Simulation summary

orthorhombic Rh5Ga2Si in Pbam was studied in r2SCAN, where its energy required to release solid Ga equals 1.59 eV/atom.